Calculated properties

With r2SCAN meta-GGA, we obtain for CdBe4Te5 [I-4] a bulk modulus K of 54 GPa.